Relaxed structures from a DFT study of Na on Cd's site at the Te core of the 30° Shockley partial in CdTe (F-43m)

They can include metastable forms and reference structures, such as a clean host or a free molecule. Learned potentials proposed many of the starting structures, and made any amorphous part.

The defect in the dipole's cell (Cd287NaTe288, charge -1), relaxed in r2SCAN:
576
Lattice="24.8616 -22.7179 1.0841 23.4425 22.7179 -1.3517 0 0 18.5481" pbc="T T T"
Cd 33.176 11.87 -0.664
Te 30.516 10.881 -0.55
Cd 17.08 11.751 -0.558
Te 17.116 14.618 -0.553
Te 27.882 7.082 -0.457
Cd 22.468 7.98 -0.46
Cd 30.535 8.058 -0.529
Te 22.47 10.831 -0.494
Cd 25.144 11.789 -0.492
Te 25.169 14.63 -0.464
Cd 19.81 15.547 -0.474
Cd 27.848 15.604 -0.505
Cd 27.939 4.251 -0.366
Te 19.874 18.401 -0.391
Te 27.895 18.437 -0.419
Cd 22.573 19.363 -0.372
Te 22.923 -0.495 -0.086
Te 30.877 -0.514 -0.13
Cd 25.553 0.465 -0.114
Cd 33.482 0.515 -0.128
Cd 17.488 0.319 -0.017
Cd 31.095 -3.354 0.109
Cd 23.022 -3.322 0.081
Te 20.393 -4.323 0.203
Te 36.614 -4.21 0.203
Cd 36.592 -7.098 0.321
Cd 15.063 -3.259 0.335
Te 17.763 -8.05 0.351
Cd 12.419 -7.076 0.618
Cd 39.324 -3.39 0.606
Te 9.737 -8.037 0.734
Te 12.406 -4.285 0.693
Cd 7.138 -3.287 0.849
Te 39.587 -0.51 0.908
Te 47.579 -0.509 0.856
Cd 44.936 0.461 0.917
Te 7.228 -0.455 0.962
Cd 4.596 0.492 1.09
Te 4.864 3.326 1.327
Cd 7.592 4.244 1.334
Cd 39.947 4.374 1.324
Te 7.646 7.101 1.441
Te 39.925 7.173 1.409
Cd 10.366 7.971 1.549
Cd 37.23 0.757 1.566
Te 13.109 3.168 1.612
Te 37.246 3.51 1.637
Cd 34.533 8.131 1.628
Te 34.53 10.938 1.645
Cd 13.058 11.788 1.64
Cd 15.779 4.14 1.733
Te 15.753 7.019 1.717
Te 31.896 7.114 1.786
Cd 18.432 7.952 1.804
Te 18.435 10.819 1.765
Te 26.498 10.856 1.827
Cd 21.115 11.759 1.822
Cd 29.167 11.827 1.772
Te 21.149 14.613 1.843
Te 29.179 14.655 1.807
Te 21.251 3.285 1.911
Cd 31.926 4.294 1.867
Te 23.848 7.066 1.868
Cd 26.512 8.019 1.858
Cd 23.833 15.57 1.857
Te 23.891 18.413 1.941
Cd 26.58 19.391 1.907
Cd 13.601 0.294 2.011
Te 29.304 3.289 1.961
Cd 23.911 4.221 1.955
Te 26.901 -0.499 2.213
Te 34.868 -0.502 2.203
Cd 21.511 0.457 2.182
Cd 29.537 0.467 2.182
Te 18.884 -0.503 2.328
Cd 24.397 -18.456 2.442
Te 24.395 -4.271 2.404
Te 32.493 -4.272 2.442
Cd 27.056 -3.334 2.386
Te 21.708 -19.429 2.515
Te 24.469 -15.621 2.53
Cd 27.157 -14.667 2.501
Te 27.173 -11.824 2.527
Cd 29.86 -10.893 2.54
Te 29.848 -8.043 2.497
Cd 24.459 -7.101 2.497
Cd 32.534 -7.135 2.55
Cd 35.178 -3.372 2.484
Cd 19.015 -3.321 2.485
Cd 19.172 -14.624 2.625
Te 35.236 -11.872 2.621
Cd 21.828 -10.885 2.583
Te 21.798 -8.064 2.577
Te 16.373 -4.294 2.638
Te 19.144 -11.81 2.672
Te 37.936 -8.051 2.654
Cd 16.427 -7.098 2.68
Cd 40.636 -7.164 2.847
Cd 13.772 -10.851 2.852
Te 13.757 -8.046 2.919
Te 40.692 -4.294 2.923
Cd 43.408 -3.377 3.013
Cd 11.132 -3.283 3.037
Cd 8.412 -7.079 3.061
Te 8.442 -4.262 3.149
Te 43.584 -0.526 3.224
Cd 40.977 0.51 3.232
Cd 8.583 0.525 3.26
Te 3.258 -0.485 3.399
Te 11.189 -0.482 3.35
Cd 0.614 0.47 3.451
Te 41.178 3.312 3.626
Te 8.944 3.337 3.659
Cd 38.588 8.119 3.742
Cd 11.721 4.168 3.86
Te 11.693 7.041 3.89
Te 35.9 7.213 3.937
Cd 35.85 4.42 3.968
Cd 14.395 7.937 4.03
Te 14.398 10.822 3.964
Cd 33.177 11.873 3.973
Te 17.199 3.276 4.121
Te 19.806 7.055 4.142
Cd 30.533 8.059 4.107
Te 22.472 10.839 4.145
Te 30.517 10.883 4.085
Cd 17.083 11.749 4.079
Cd 25.147 11.793 4.147
Te 17.117 14.616 4.083
Cd 27.849 15.606 4.132
Te 33.282 3.32 4.193
Cd 19.871 4.2 4.227
Te 27.88 7.082 4.177
Cd 22.48 7.99 4.184
Te 25.17 14.634 4.173
Cd 19.811 15.544 4.163
Te 19.873 18.398 4.246
Te 27.897 18.439 4.214
Te 25.296 3.291 4.29
Cd 27.944 4.249 4.272
Cd 22.571 19.361 4.266
Te 14.905 -0.509 4.526
Te 22.882 -0.491 4.515
Te 30.89 -0.513 4.515
Cd 25.522 0.463 4.507
Cd 33.493 0.517 4.515
Cd 17.525 0.474 4.62
Cd 28.405 -18.453 4.735
Te 28.43 -4.273 4.714
Cd 31.103 -3.353 4.749
Cd 23.026 -3.319 4.712
Te 25.704 -19.414 4.756
Cd 20.423 -18.442 4.841
Te 28.483 -15.608 4.818
Cd 31.185 -14.681 4.847
Cd 25.835 -10.884 4.848
Te 25.813 -8.047 4.818
Cd 28.487 -7.116 4.813
Te 20.377 -4.276 4.803
Te 36.613 -4.206 4.839
Te 20.467 -15.616 4.936
Cd 23.153 -14.668 4.857
Te 23.159 -11.838 4.897
Te 31.206 -11.825 4.862
Cd 33.906 -10.926 4.939
Te 33.908 -8.052 4.877
Cd 20.437 -7.094 4.884
Cd 17.804 -10.86 5.001
Te 17.772 -8.049 4.997
Cd 36.586 -7.093 4.952
Cd 15.036 -3.287 4.958
Te 15.122 -11.792 5.158
Cd 39.324 -3.39 5.242
Cd 12.424 -7.087 5.256
Te 9.738 -8.033 5.372
Te 12.398 -4.286 5.354
Cd 7.143 -3.292 5.48
Te 39.588 -0.509 5.544
Te 47.573 -0.511 5.492
Te 7.243 -0.458 5.584
Cd 44.932 0.461 5.553
Cd 4.608 0.493 5.723
Cd 12.501 0.301 5.855
Te 4.877 3.326 5.963
Cd 7.611 4.238 5.993
Cd 39.949 4.376 5.961
Te 39.927 7.176 6.047
Te 7.651 7.096 6.084
Cd 37.234 0.76 6.207
Te 13.028 3.171 6.183
Cd 10.376 7.948 6.232
Te 37.247 3.514 6.274
Cd 34.533 8.133 6.264
Te 34.533 10.94 6.281
Cd 13.05 11.801 6.257
Cd 15.748 4.06 6.431
Te 15.728 6.969 6.358
Te 31.897 7.115 6.422
Te 18.427 10.805 6.402
Cd 29.168 11.826 6.41
Te 29.177 14.653 6.444
Cd 31.927 4.296 6.504
Te 23.854 7.07 6.508
Cd 18.399 7.934 6.453
Cd 26.518 8.021 6.495
Te 26.5 10.857 6.463
Cd 21.107 11.752 6.462
Te 21.146 14.607 6.481
Cd 23.83 15.567 6.495
Cd 26.582 19.389 6.543
Te 21.262 3.291 6.57
Te 29.306 3.29 6.599
Cd 23.921 4.227 6.602
Te 23.892 18.411 6.577
Te 26.887 -0.497 6.832
Te 34.874 -0.502 6.847
Cd 21.519 0.46 6.817
Cd 29.526 0.466 6.813
Te 18.886 -0.483 6.912
Te 24.39 -4.268 7.036
Cd 27.052 -3.331 7.021
Cd 24.395 -18.458 7.081
Cd 27.157 -14.666 7.139
Te 29.851 -8.042 7.138
Cd 24.456 -7.098 7.132
Te 32.496 -4.269 7.083
Cd 35.182 -3.373 7.125
Cd 18.999 -3.306 7.103
Te 21.706 -19.43 7.152
Te 24.47 -15.623 7.17
Te 27.175 -11.824 7.167
Cd 21.825 -10.868 7.215
Cd 29.861 -10.893 7.179
Te 21.79 -8.047 7.198
Cd 32.536 -7.132 7.185
Cd 19.174 -14.62 7.264
Te 35.238 -11.886 7.266
Te 19.145 -11.807 7.314
Te 37.934 -8.042 7.284
Cd 16.427 -7.073 7.314
Te 16.36 -4.273 7.277
Cd 13.774 -10.844 7.489
Cd 40.637 -7.162 7.481
Te 13.76 -8.039 7.56
Te 40.691 -4.291 7.559
Cd 43.407 -3.375 7.649
Cd 8.408 -7.079 7.702
Cd 11.095 -3.221 7.675
Te 8.428 -4.266 7.789
Te 43.584 -0.525 7.863
Cd 8.642 0.419 7.901
Cd 40.977 0.51 7.87
Te 3.256 -0.486 8.024
Cd 0.612 0.47 8.082
Te 11.228 -0.493 8.174
Te 8.926 3.275 8.309
Te 41.178 3.313 8.263
Cd 38.587 8.121 8.378
Cd 11.71 4.008 8.543
Te 11.699 6.942 8.54
Cd 35.849 4.42 8.606
Te 35.899 7.213 8.574
Cd 14.352 7.977 8.626
Te 14.387 10.85 8.584
Cd 33.179 11.873 8.61
Cd 30.537 8.06 8.744
Te 30.519 10.883 8.722
Cd 17.081 11.755 8.711
Te 17.116 14.622 8.717
Te 17.177 3.218 8.775
Te 33.281 3.32 8.831
Te 19.801 7.046 8.776
Te 27.885 7.084 8.815
Cd 22.472 7.985 8.822
Te 22.472 10.836 8.781
Cd 25.146 11.791 8.784
Te 25.169 14.632 8.809
Cd 19.81 15.549 8.797
Cd 27.847 15.605 8.769
Te 25.3 3.294 8.934
Cd 19.827 4.183 8.872
Cd 27.947 4.252 8.912
Te 19.874 18.402 8.881
Te 27.893 18.437 8.853
Cd 22.572 19.364 8.901
Te 14.862 -0.539 8.997
Te 22.895 -0.49 9.136
Te 30.878 -0.513 9.149
Cd 25.531 0.466 9.139
Cd 33.483 0.517 9.151
Cd 23.011 -3.317 9.343
Cd 17.469 0.345 9.266
Te 25.706 -19.415 9.392
Cd 28.406 -18.453 9.366
Te 20.364 -4.272 9.418
Te 28.424 -4.27 9.351
Cd 31.098 -3.353 9.387
Cd 20.424 -18.442 9.479
Te 28.483 -15.608 9.454
Cd 23.154 -14.661 9.493
Cd 31.183 -14.677 9.482
Te 23.156 -11.83 9.528
Te 31.209 -11.822 9.5
Cd 25.834 -10.879 9.486
Te 25.809 -8.042 9.454
Te 33.91 -8.043 9.514
Cd 20.431 -7.086 9.513
Cd 28.485 -7.113 9.45
Te 36.616 -4.211 9.479
Te 20.469 -15.616 9.573
Cd 33.908 -10.912 9.57
Cd 17.8 -10.848 9.637
Te 17.764 -8.037 9.634
Cd 36.594 -7.099 9.595
Cd 15.052 -3.229 9.643
Te 15.121 -11.79 9.795
Cd 12.422 -7.068 9.896
Cd 39.326 -3.39 9.88
Te 9.741 -8.035 10.008
Te 12.403 -4.279 9.976
Cd 7.136 -3.286 10.124
Te 47.579 -0.508 10.13
Te 7.207 -0.456 10.224
Te 39.586 -0.509 10.182
Cd 44.936 0.461 10.191
Cd 4.581 0.495 10.357
Te 4.865 3.327 10.6
Cd 7.595 4.242 10.612
Cd 39.947 4.375 10.598
Te 7.652 7.1 10.714
Te 39.925 7.174 10.683
Cd 37.229 0.757 10.841
Cd 10.376 7.967 10.825
Te 13.118 3.152 10.888
Te 37.246 3.511 10.911
Cd 34.532 8.132 10.903
Te 34.531 10.939 10.92
Cd 13.062 11.786 10.91
Cd 15.734 4.261 10.997
Te 15.733 7.12 10.96
Te 18.439 10.844 11.037
Cd 29.17 11.829 11.046
Cd 31.926 4.294 11.142
Te 23.855 7.072 11.144
Te 31.897 7.114 11.06
Cd 18.434 7.977 11.086
Cd 26.518 8.022 11.131
Te 26.502 10.859 11.1
Cd 21.12 11.773 11.096
Te 21.152 14.625 11.117
Te 29.18 14.657 11.08
Cd 23.837 15.576 11.131
Te 21.251 3.287 11.202
Te 29.304 3.289 11.239
Cd 23.903 4.226 11.237
Te 23.892 18.418 11.214
Cd 26.581 19.395 11.18
Cd 13.723 0.267 11.392
Cd 21.474 0.435 11.415
Te 18.873 -0.484 11.547
Te 26.876 -0.495 11.474
Te 34.868 -0.504 11.479
Cd 29.517 0.464 11.452
Cd 24.397 -18.455 11.717
Te 24.376 -4.26 11.673
Te 32.493 -4.272 11.719
Cd 19.011 -3.264 11.729
Cd 27.039 -3.329 11.655
Te 21.708 -19.429 11.789
Te 24.471 -15.619 11.805
Cd 27.159 -14.666 11.778
Te 27.175 -11.823 11.804
Cd 21.823 -10.865 11.849
Cd 29.863 -10.893 11.816
Te 21.785 -8.044 11.826
Te 29.849 -8.042 11.775
Cd 24.449 -7.089 11.767
Cd 32.535 -7.136 11.826
Cd 35.179 -3.375 11.761
Cd 19.173 -14.621 11.899
Te 35.241 -11.875 11.893
Te 19.144 -11.808 11.945
Te 37.939 -8.052 11.927
Te 16.375 -4.272 11.924
Cd 16.42 -7.071 11.961
Cd 13.772 -10.846 12.127
Cd 40.638 -7.163 12.12
Te 13.756 -8.042 12.196
Te 40.693 -4.292 12.197
Cd 8.412 -7.077 12.334
Cd 43.409 -3.375 12.287
Cd 11.124 -3.256 12.32
Te 8.44 -4.263 12.422
Te 43.585 -0.524 12.499
Cd 8.563 0.526 12.522
Cd 40.977 0.51 12.507
Te 11.161 -0.461 12.552
Te 3.257 -0.482 12.674
Cd 0.613 0.471 12.725
Te 8.943 3.338 12.934
Te 41.178 3.312 12.899
Cd 38.586 8.117 13.015
Cd 11.734 4.154 13.137
Cd 35.849 4.417 13.243
Te 11.698 7.034 13.165
Te 35.899 7.21 13.211
Te 14.398 10.84 13.243
Cd 33.175 11.872 13.247
Te 17.135 3.457 13.317
Cd 14.393 7.954 13.314
Te 19.826 7.103 13.414
Cd 30.532 8.057 13.381
Te 22.482 10.862 13.419
Te 30.516 10.881 13.36
Cd 17.085 11.759 13.356
Cd 25.158 11.805 13.421
Te 17.119 14.625 13.358
Te 25.175 14.643 13.447
Cd 19.813 15.55 13.438
Cd 27.854 15.612 13.406
Te 33.28 3.318 13.468
Cd 19.811 4.245 13.477
Cd 27.937 4.248 13.548
Te 27.88 7.081 13.452
Cd 22.497 8.017 13.459
Te 19.875 18.403 13.521
Te 27.897 18.443 13.488
Cd 22.574 19.364 13.541
Te 25.292 3.289 13.565
Te 22.857 -0.481 13.78
Te 30.877 -0.513 13.783
Cd 25.496 0.456 13.776
Cd 33.483 0.515 13.786
Te 14.918 -0.45 13.894
Te 25.705 -19.413 14.03
Cd 28.406 -18.452 14.008
Te 28.417 -4.268 13.984
Cd 31.092 -3.353 14.021
Cd 22.995 -3.305 13.984
Na 17.658 0.638 14.038
Cd 20.424 -18.441 14.115
Te 28.488 -15.607 14.093
Cd 23.152 -14.66 14.128
Cd 31.192 -14.683 14.121
Te 31.211 -11.826 14.137
Cd 25.831 -10.877 14.12
Te 25.803 -8.04 14.088
Cd 20.432 -7.084 14.144
Cd 28.479 -7.111 14.085
Te 20.355 -4.276 14.057
Te 36.615 -4.212 14.114
Te 20.467 -15.615 14.209
Te 23.154 -11.829 14.163
Cd 33.913 -10.929 14.214
Te 33.911 -8.055 14.152
Cd 36.592 -7.1 14.23
Cd 15.015 -3.21 14.222
Cd 17.801 -10.859 14.272
Te 17.769 -8.051 14.266
Te 15.12 -11.794 14.432
Cd 12.418 -7.079 14.53
Cd 39.325 -3.391 14.516
Te 9.735 -8.035 14.646
Te 12.395 -4.283 14.626
Cd 7.143 -3.29 14.751
Te 39.587 -0.51 14.818
Te 47.576 -0.508 14.769
Cd 44.934 0.461 14.829
Te 7.24 -0.457 14.858
Cd 4.608 0.494 14.999
Cd 12.465 0.219 15.074
Te 4.876 3.327 15.237
Cd 39.948 4.374 15.234
Cd 7.611 4.239 15.263
Te 39.926 7.173 15.32
Te 7.657 7.097 15.36
Cd 37.23 0.756 15.478
Te 13.016 3.141 15.458
Te 37.246 3.51 15.548
Cd 10.385 7.946 15.504
Cd 34.53 8.129 15.538
Cd 13.057 11.792 15.548
Cd 15.722 4.089 15.648
Te 34.528 10.935 15.556
Te 15.718 7.003 15.652
Te 31.894 7.112 15.696
Cd 18.395 7.942 15.72
Te 18.428 10.815 15.679
Te 26.499 10.853 15.738
Cd 21.108 11.758 15.737
Cd 29.166 11.824 15.684
Te 29.176 14.652 15.718
Te 21.236 3.263 15.808
Cd 31.924 4.293 15.778
Te 23.853 7.061 15.78
Cd 26.515 8.015 15.77
Te 21.148 14.613 15.756
Cd 23.833 15.571 15.77
Cd 26.584 19.391 15.818
Te 29.302 3.288 15.873
Cd 23.886 4.213 15.864
Te 23.894 18.414 15.852
Te 26.874 -0.495 16.105
Te 34.869 -0.505 16.115
Cd 21.526 0.421 16.135
Cd 29.515 0.462 16.084
Te 24.376 -4.263 16.304
Cd 27.038 -3.329 16.293
Te 18.978 -0.618 16.342
Te 21.706 -19.429 16.426
Cd 24.395 -18.454 16.354
Te 24.469 -15.619 16.44
Cd 27.157 -14.664 16.411
Te 27.173 -11.822 16.437
Cd 29.86 -10.892 16.449
Te 29.847 -8.041 16.408
Cd 24.446 -7.093 16.405
Te 32.492 -4.27 16.352
Cd 19.031 -3.389 16.433
Cd 35.179 -3.375 16.396
Cd 19.173 -14.623 16.537
Te 35.242 -11.888 16.543
Cd 21.823 -10.866 16.485
Te 21.781 -8.045 16.465
Cd 32.533 -7.133 16.456
Te 16.357 -4.289 16.525
Te 19.144 -11.81 16.584
Te 37.937 -8.049 16.565
Cd 16.415 -7.08 16.581
Cd 13.768 -10.852 16.761
Te 13.751 -8.049 16.831
Cd 40.637 -7.162 16.759
Te 40.692 -4.292 16.834
Cd 43.408 -3.375 16.925
Cd 11.09 -3.221 16.942
Cd 8.406 -7.08 16.974
Te 8.424 -4.267 17.063
Te 43.584 -0.524 17.137
Cd 40.976 0.509 17.144
Cd 8.644 0.421 17.171
Te 3.264 -0.484 17.306
Te 11.226 -0.491 17.44
Cd 0.618 0.47 17.36
Te 41.178 3.312 17.537
Te 8.922 3.277 17.584
Cd 38.585 8.115 17.651
Cd 11.706 4.022 17.784
Te 11.701 6.947 17.822
Te 35.898 7.21 17.847
Cd 35.848 4.417 17.879
Cd 14.366 7.953 17.944
Te 14.39 10.832 17.88
Te 17.178 3.189 18.013
Te 19.799 7.034 18.041
Te 33.28 3.318 18.104
Cd 19.823 4.169 18.105
Te 25.293 3.29 18.196
Te 14.878 -0.562 18.271
Cd 28.406 -18.454 18.639
Te 28.421 -4.27 18.618
Te 25.705 -19.414 18.665
Te 28.482 -15.608 18.727
Te 25.806 -8.043 18.723
Cd 28.482 -7.114 18.721
Cd 20.424 -18.442 18.753
Te 20.468 -15.617 18.847
Cd 23.153 -14.661 18.765
Cd 31.182 -14.676 18.753
Te 23.154 -11.83 18.8
Te 31.207 -11.821 18.772
Cd 25.831 -10.88 18.757
Cd 33.905 -10.912 18.842
Te 33.908 -8.043 18.786
Cd 20.442 -7.133 18.811
Cd 17.798 -10.86 18.909
Te 15.118 -11.796 19.068
